Calculated properties

Within HSE06, manganese replacing titanium (Mn_Ti) (next to 1 Rh, 1 Ta and 9 Ti) in Ti8Ta2Rh intermetallic (P-1) (1 in 24) is found to have a substitution energy E_sub of 1.55 eV.